Crystal; Space group; Case; Method; Result
Ag₂Cu₃Pt; No. 47; Zn-on-Ag substitution (ZnAg), 1 out of 12; PBEsol; N(E) within ~0.4 eV of E_F 0.336 states/eV per atom
C₇Nb₃Ta₂V₂; No. 160; N-on-C substitution (N_C) (site 5 of 7), 14.3% N doping; rev-vdW-DF2; N(E) within ~0.4 eV of E_F 0.462 states/eV per atom
RhRuTe₄; No. 14; -; r2SCAN; N(E) within ~0.4 eV of E_F 0.506 states/eV per atom
Ga₃Mg₂Ru; No. 166; neutral missing Mg atom (VMg), 24-atom supercell; HISS; N(E) within ~0.4 eV of E_F 0.317 states/eV per atom
FeMo₄Ta₅; No. 123; neutral missing Fe atom (VFe), 40-atom supercell; SOGGA; "N(E) within ~0.4 eV of E_F 0.746 states/eV per atom; spin polarization near E_F 1.10 %; maximum spin magnetic moment on a single atom 0.944 Bohr magnetons"
C₃NbTi₂; No. 164; -; HSE06; N(E) within ~0.4 eV of E_F 0.210 states/eV per atom
Cu₂LaZn₁₀; No. 2; -; r2SCAN; N(E) within ~0.4 eV of E_F 0.322 states/eV per atom
AuSn₃Te₄; No. 160; neutral interstitial C (Cᵢ), 32-atom supercell; r2SCAN; N(E) within ~0.4 eV of E_F 0.385 states/eV per atom
CoSn₂; No. 140; Pd-on-Co substitution (PdCo), 1 out of 8; LDA; N(E) within ~0.4 eV of E_F 0.534 states/eV per atom
TaMo2N3; P-31m; -; r2SCAN; N(E) within ~0.4 eV of E_F 0.421 states/eV per atom
Co₅Ni₃Si₄; No. 6; neutral missing Si atom (VSi) (site 4 of 4), 24-atom supercell; HISS; "N(E) within ~0.4 eV of E_F 0.179 states/eV per atom; spin polarization near E_F 23.73 %; total spin magnetic moment of the cell 15.91 Bohr magnetons; maximum spin magnetic moment on a single atom 1.873 Bohr magnetons"
L12 Cu₃Pd; No. 221; Zr-on-Pd substitution (ZrPd), 1 out of 8; HISS; N(E) within ~0.4 eV of E_F 0.242 states/eV per atom